a-In–Ga–Zn–O with cation ratio In:Ga:Zn = 3:2:1, O atom (bonded to 2 In and 1 Ga at 1.85 to 2.15 Å), melt-quench model no. 6, without defects / HSE06 on r²SCAN geometries (remark: such values missed their lab check; a learned potential made the glass) / quadrupole coupling C_Q of ¹⁷O 5.58 MHz
silicon (110) passivated with hydrogen except at the sites involved, reaction GeCl3* + H* → GeCl2* + HCl(g) (elimination from an adsorbed fragment; the group's Cl leaves with the other site's H) at two bonded surface atoms (Si-GeCl3 and Si-H), calculated in a cell of 1.25 square nanometers / transition-state theory on r²SCAN+rVV10 (remark: not checked against measurements; the saddle may be that of another motion) / log10 of the rate constant of crossing the barrier in s⁻¹ (400 °C) -4.0 / log10 of the rate constant of crossing the barrier in s⁻¹ (600 °C) 0.2 / log10 of the rate constant of crossing the barrier in s⁻¹ (800 °C) 2.9 / log10 of the rate constant of crossing the barrier in s⁻¹ (1000 °C) 4.7
SiO2(101) (α-cristobalite, 4.9 single silanols/nm²), reaction O-AlBr2* + NH3 → O-AlBr(NH2)* + HBr (co-reactant's ligand exchange; following O-H* + AlBr3 → O-AlBr2* + HBr; the grafted Al is bonded to one O and one OH of the surface), calculated in a cell of 1.63 square nanometers / r²SCAN+rVV10 (remark: this method missed its lab check on barriers; a lower path may exist; the products lie above the transition state; the saddle covers only part of the step; the saddle may be that of another motion) / activation barrier (from the adsorbed state) 2.04 eV / transition-state energy (relative to the separated reactants) 0.83 eV
wurtzite GaN in P63mc, Li on Ga's site next to Sn on Ga's site, charge 0, spin 1/2, about C1 symmetry, nucleus: Li with 4 N at 1.94 to 2.34 Å, part of the defect, 2.34 Å from the atom with the most spin / r²SCAN on HSE06 geometries / isotropic ⁷Li hyperfine coupling a -7.77 MHz / axial ⁷Li hyperfine coupling b (A∥ = a + 2b) 2.63 MHz / quadrupole coupling eQVzz/h of ⁷Li -0.35 MHz / net spin on the atom (in its Voronoi cell) 0.021 electrons
protolytic elimination of HBr from BBr3 + CH3CH2OH to form BBr2OCH2CH3 in the gas phase / CCSD(T)//ωB97X-D3(BJ) / reaction enthalpy at 298 K -82.0 kJ/mol
the reaction SiH4* → SiH3* + H* on Ni-terminated δ-Ni2Si(100) (axes b < a < c) precovered with 1.9 (EtCp) per nm², 1.57 nm² cell / harmonic transition-state theory on r²SCAN+rVV10//rev-vdW-DF2 (remark: the same calculation in rev-vdW-DF2 missed its lab check on clean surfaces' barriers; any barrier to entering the layer is left out) / log10 of the reaction probability per collision from the gas (300 °C, if the layer doesn't block it) 0.0
amorphous HfO2 slab bearing 6.7 OH per square nanometer of surface, band of the bend of OH bonded to two Hf (the 2nd highest in wavenumber of 6 such; 2 modes per cell), cell covering 1.2 square nanometres / DFT-PBEsol (remark: not checked against measurements; one small patch, and a learned potential made the glass; rough, from few k-points) / infrared intensity (per cell, summed over both in-plane directions) 330 km/mol
α-Al2O3 with a hydroxylated (1-102) facet carrying terminal OH at 4.1 nm⁻² and bridged OH at 4.1 nm⁻², O atom (bonded to C, and to Al of the surface; accepting an H bond from O) of intact adsorbed acetic acid, θ = 0.82 nm⁻² / r²SCAN+rVV10 (remark: a bond of the surface opens) / bond length O-C 1.34 Å / bond length O-Al (to the surface) 1.78 Å / hydrogen-bond length from H to its acceptor (accepted from O) 2.26 Å / height above the adsorbate-free surface's top heavy atom -0.1 Å
Ge–Si bond-breaking reaction in the etching of SiGe by aqueous OH⁻ with N(CH3)4⁺, modeled by the GeH3-SiH3 cluster, 3 additional explicit water molecules, 1 M preassociated etchant, direct pathway without adduct formation / ωB97M-V/C-PCM//B3LYP-D4 (remark: this method missed its lab check) / Gibbs energy of the reactant complex relative to the separated reactants (25 °C) 37.6 kJ/mol / Gibbs energy of the first transition state relative to the separated reactants (Ge-O forms and Ge-Si breaks, 25 °C) 97.9 kJ/mol / Gibbs energy of the intermediate relative to the separated reactants (with the bond broken and a new group on the center, 25 °C) 88.3 kJ/mol / Gibbs energy of the second transition state relative to the separated reactants (H transfer, 25 °C) 100.8 kJ/mol / Gibbs energy of the product complex relative to the separated reactants (25 °C) 16.2 kJ/mol
gas-phase reaction Si(CH3)3(N(CH3)2) + SiCl(OSiH3)3 → SiCl(CH3)3 + Si(OSiH3)3(N(CH3)2), second reactant: a molecular model of a chloride; surface modeled: silica / ωB97X-D3(BJ) / reaction entropy at 298 K and 1 bar -10.7 J/(mol K)
zinc-blende InP in F-43m, As on In's site, charge +1, 1 unpaired electron, no free-carrier scattering, 1e20 defects/cm³, 300 K, relaxation-time approximation / r²SCAN + T-matrix and Boltzmann transport (remark: this method missed its lab check on dopants that give free carriers; the defect's scattering is probably a little low; leaves out scattering by the defect's spin or reorientation) / phonon frequency (below which 50% of the heat is carried) 0.97 THz / phonon mean free path (below which 50% of the heat is carried) 280 nm
cubic GaP, native Ga interstitial, N↑ − N↓ equivalent to 1 μB at q = 0 and 0 μB at q = -1 / HISS (remark: one charge is never the lowest (negative U)) / mass-weighted displacement ΔQ between the charge states (0/-1) 3.51 amu^½ Å / largest displacement of an atom between the charge states (0/-1) 0.34 Å
protolysis of Ti(CH3CH(CH3)O)4 by N2H4 in the gas phase, giving Ti(CH3CH(CH3)O)3(NH2NH) and CH3CH(CH3)OH / transition-state theory with Eckart tunneling on r²SCAN-D4//ωB97X-D3(BJ) (remark: the same calculation in ωB97M-V missed its lab check on rates) / log10 of the rate constant in cm³ molecule⁻¹ s⁻¹ (100 °C, high-pressure limit) -19.1 / log10 of the rate constant in cm³ molecule⁻¹ s⁻¹ (200 °C, high-pressure limit) -18.3 / log10 of the rate constant in cm³ molecule⁻¹ s⁻¹ (300 °C, high-pressure limit) -17.7 / log10 of the rate constant in cm³ molecule⁻¹ s⁻¹ (400 °C, high-pressure limit) -17.3
one adsorbed Sn atom on an Ta(100) substrate / transition-state theory on r²SCAN+rVV10 (remark: this method missed its lab check on barriers) / rate per path of hopping in the easiest direction (25 °C) 9.5e-18 s⁻¹ / rate per path of hopping in the easiest direction (100 °C) 8.4e-12 s⁻¹ / rate per path of hopping in the easiest direction (250 °C) 5.1e-05 s⁻¹ / rate per path of hopping in the easiest direction (400 °C) 0.29 s⁻¹
a-In–Ga–Zn–O with cation ratio In:Ga:Zn = 3:1:1, O atom (bonded to 1 In, 1 Ga and 2 Zn; 3.43 Å from the defect) at interstitial H (charge +1; as a hydroxyl; nearest metals Ga at 2.4 Å, Zn at 2.4 Å, Zn at 2.7 Å, In at 3.0 Å and In at 3.2 Å) / HSE06 on r²SCAN geometries (remark: such values missed their lab check; a learned potential made the glass) / quadrupole coupling C_Q of ¹⁷O -1.85 MHz
clean Ir(111), band of the antisymmetric N-C stretch of CH3 bonded to N (mixed with the rock of CH3 bonded to N; the lower in wavenumber of 2 such; one mode per cell) at the reacting site after the step SiMe3* → SiMe2* + Me* (earlier: SiMe3(NMe2) dissociates at its bond to NMe2), cell covering 1.0 square nanometres / r²SCAN+rVV10 (remark: the product may have lower forms) / mean length of the stretching bonds 1.469 Å / Cartesian force constant between the bond's two atoms (along the bond) 17.7 eV/Å² / share of the named motion in the band 45 %
HfO2/SiO2/(001) Si heterostructure, O atom (bonded to 2 Si at 1.62 to 1.64 Å with an angle of 149°; 2.0 Å from the defect's centre; at the Si/SiO2 interface at the channel's lower face) at a Si dangling bond (backed by two Si and one O) with added F (charge 0; 0.1 Å into the amorphous SiO2 from the Si/SiO2 interface at the channel's lower face) in a stack / PBEsol ΔSCF on HSE06 geometries (remark: atoms' shifts narrowly missed their lab check; one small model of the interface) / core-level O 1s binding-energy shift (relative to the same atom without the defect) 0.14 eV / initial-state part of the O 1s shift (relative to the same atom without the defect) 0.11 eV / final-state (screening) part of the O 1s shift (relative to the same atom without the defect) 0.03 eV
fluorinated bixbyite In2O3(111) (3.4 bridging F nm⁻²), recoil ejection of F from the surface, fluorine at the very top of the slab, attached through 2 F–In bonds, recoiling perpendicularly outward, 0 K, 1.78 nm² cell / r²SCAN molecular dynamics (remark: not checked against measurements; the fragment may still share charge with the slab where its flight was stopped) / outward kinetic energy left to the F once it has escaped (estimated after a recoil of 5.29 eV) 0.16 eV
cubic O3Y2 in #206, defect pair of an Y monovacancy and a Hf atom occupying an Y lattice site, charge -1, spin 1/2, on the Y site with 6 O at a mean 2.28 Å and the Y site with 6 O at a mean 2.28 Å, about C1 symmetry, nucleus: O with 4 Y at 2.26 to 2.33 Å, 2.79 Å from the atom with the most spin / PBEsol on HSE06 geometries (remark: this charge is never the stable one) / isotropic ¹⁷O hyperfine coupling a -4.82 MHz / axial ¹⁷O hyperfine coupling b (A∥ = a + 2b) -11.7 MHz / quadrupole coupling eQVzz/h of ¹⁷O -1.63 MHz / net spin on the atom (in its Voronoi cell) 0.077 electrons
β-Ga2O3, defect pair of a Si atom occupying a Ga lattice site and a Li atom occupying a Ga lattice site, lowest formation energy configuration for each q / DFT (r2SCAN) (remark: the supercell may bias an open shell's anisotropy; not checked against measurements) / slope of the formation energy with tensile biaxial strain in the (001) plane (charge 0) 13 meV/% / slope of the formation energy with tensile strain under uniaxial stress along [100] (charge 0) -19 meV/%
amorphous InZnO_x (In/Zn = 1/3), Zn atom (bonded to 4 O; 3.05 Å from the defect) at interstitial H (charge +1; as a hydroxyl; nearest metals Zn at 2.4 Å, Zn at 2.5 Å, Zn at 2.7 Å, In at 2.8 Å and Zn at 3.0 Å) / DFT (r2SCAN) (remark: such values missed their lab check; a learned potential made the glass) / quadrupole coupling C_Q of ⁶⁷Zn -15.7 MHz / field-gradient asymmetry η 0.53
AlCTi2 in #194, Bi diffusing by the vacancy mechanism, occupying the Al lattice site, associated with a missing Al atom / DFT (r2SCAN) / magnetic moment of Bi (at the transition state) 0.03 μB / relaxation volume (at the transition state) 7.5 Å³ / shortest Bi-Ti distance (at the transition state) 2.90 Å / shortest Bi-Al distance (at the transition state) 3.00 Å
substitutional Be on the Ta site in amorphous Ir45Ta55, avg. over sites / RPBE on r²SCAN geometries (remark: the same calculation in r2SCAN missed its lab check; a learned potential made the glass; only 2 sites gave a value; sites were chosen for an easy hop of the host's atom) / activation energy of the vacancy hop relative to Ta's own (barrier difference less binding) 0.77 eV
amorphous InGaO_x (In/Ga = 1/1), O atom (bonded to 2 In and 1 Ga; to 3 In and 1 Ga without the defect; 3.72 Å from the defect) at interstitial H (charge +1; as a hydroxyl; nearest metals In at 2.5 Å, In at 2.6 Å, In at 2.7 Å, Ga at 2.8 Å and Ga at 2.8 Å) / DFT (r2SCAN) (remark: such values missed their lab check; a learned potential made the glass; includes a lasting rearrangement of the glass) / quadrupole coupling C_Q of ¹⁷O 2.90 MHz / field-gradient asymmetry η 0.23